Computed values

formula	system	functional	remark	result
In2O3 (amorphous)	O atom (bonded to 4 In; 2.60 Å from the defect) at interstitial H (charge +1; as a hydroxyl; nearest metals In at 2.5 Å, In at 2.6 Å, In at 2.9 Å, In at 3.1 Å and In at 3.3 Å)	r²SCAN	such values missed their lab check; a learned potential made the glass; the structure isn't a minimum in HSE06	¹⁷O quadrupolar coupling constant C_Q -2.42 MHz; EFG tensor asymmetry 0.68
amorphous indium gallium zinc oxide with an atomic ratio of In:Ga:Zn = 2:1:2	O atom (bonded to 2 In and 2 Zn; 3.81 Å from the defect) at an O vacancy holding two H (charge +2; as one H on metal and a hydroxyl; the missing O was bonded to 2 In and 2 Zn; nearest metals In at 2.2 Å, In at 2.6 Å, Zn at 2.7 Å, Zn at 3.0 Å and In at 3.8 Å)	HSE06 on r2SCAN geometries	such values missed their lab check; a learned potential made the glass; the structure isn't a minimum in HSE06	¹⁷O quadrupolar coupling constant C_Q -1.12 MHz